Simulation summary

At the HSE06 level, MgPb4SeS4 [#156] shows a calculated smallest direct gap of 1.46 eV and a calculated band gap with SOC of 1.05 eV.